gas-phase dissociative ionization e⁻ + GeMeF → GeMe + F⁺ + 2 e⁻ by ωB97M-V//ωB97X-D3(BJ) (remark: not checked against measurements) -> thermodynamic threshold energy at 0 K 22.88 eV
CHCHCHCHCH on the Co/Si-terminated (100) surface of CoSi by RPBE//rev-vdW-DF2 (remark: the same calculation in rev-vdW-DF2 missed its lab check) -> formation energy (reference species: CH₄(g), H₂(g)) 6.73 eV
B at the fcc Ir Σ7 (321)[1̄11] symmetric tilt GB, one solute atom per 0.83 nm² by RPBE (remark: only its sign in r2SCAN was checked against measurements) -> ΔW_sep per solute atom (Rice-Wang), solute at the most stable site of either fracture surface, negative for embrittlement -0.11 eV
the reaction CH3NH2* → CH3* + NH2* on Si-terminated IrSi(011) (axes b < a < c) by r2SCAN+rVV10//rev-vdW-DF2 (remark: the same calculation in rev-vdW-DF2 missed its lab check) -> activation barrier relative to the adsorbed reactant 1.99 eV, apparent activation energy relative to the gas-phase reactant 0.17 eV